Simulation summary

With PBEsol, we obtain for the band of the antisymmetric Mo-O stretch of O bonded to C and three Mo (one mode per cell) at the reacting site before the step OMe* → H2C=O* + H* (earlier: OMe is adsorbed alone) on bare Mo(110) (1.1 nm² cell) (remark: such values missed their lab check in r2SCAN+rVV10) a harmonic wavenumber of 321 cm-1.
Calculations on the band of the Hf-N stretch of N bonded to two C and Hf (mixed with the rock of CH3 bonded to N; symmetric N-C stretch of CH3 bonded to N; 2 modes per cell) at the reacting site after the step O-H* + Hf(NMe2)4 → O-Hf(NMe2)3* + HNMe2 on Ge(100)-(2×1) surface made up of H–Ge–Ge–OH dimers with all OH groups on one side of the row (computational cell 1.3 nm² in area) with r2SCAN+rVV10 (remark: the product may have lower forms) yield a harmonic wavenumber (intensity-weighted mean) of 514 cm-1 and a harmonic wavenumber with D in place of H of 454 cm-1.
With r2SCAN+rVV10, we obtain for the band of the torsion of OH bonded to Si (mixed with the bend of OH bonded to Si; the higher in wavenumber of 2 such; one mode per cell) at the reacting site after the step Hf-O-H* + SiH(NMe2)3 → Hf-O-SiH(NMe2)2* + HNMe2 (earlier: HfCl4 binds at O-H and loses Cl as HCl, then H2O replaces the grafted group's Cl with OH, releasing HCl (three times)) on α-cristobalite SiO₂(101) with a single-silanol density of 4.9 nm⁻² (computational cell 1.6 nm² in area) (remark: such values missed their lab check in r2SCAN+rVV10; the product may have lower forms) a harmonic wavenumber of 919 cm-1.
With r2SCAN+rVV10, we obtain for the band of the bend of SiH bonded to three Si (2 modes per cell) at the reacting site after the step SiH2Cl2(g) → SiH2Cl* + Cl* (at two neighbouring top atoms (bare Si and bare Si)) on (111)-oriented silicon with hydrogen surface termination outside the reaction site (computational cell 1.2 nm² in area) (remark: the product may have lower forms) a harmonic wavenumber (intensity-weighted mean) of 626 cm-1 and a harmonic wavenumber with D in place of H of 466 cm-1.
With rev-vdW-DF2, we obtain for the band of the skeletal bend at C bonded to Co, O and three Ru (one mode per cell) at the reacting site after the step CoCp(CO)2 → Co(C5H5)(CO)* + CO* on adsorbate-free Ru(0001) (computational cell 1.0 nm² in area) (remark: such values missed their lab check in r2SCAN+rVV10; the product may have lower forms) a harmonic wavenumber of 318 cm-1.
Calculations on the band of the wag of NH2 bonded to Hf and Si (the lower in wavenumber of 2 such; one mode per cell) at the reacting site after the step N-H* + N-HfCl3* → (N)2HfCl2* + HCl (earlier: HfCl4 binds at N-H and loses Cl as HCl) on β-Si₃N₄(0001) with 6.0 NH₂/nm² and 6.0 NH/nm² (computational cell 1.5 nm² in area) with rev-vdW-DF2 (remark: such values missed their lab check in r2SCAN+rVV10; the product may have lower forms; less sure, as it couples to atoms that were held) yield a harmonic wavenumber of 753 cm-1.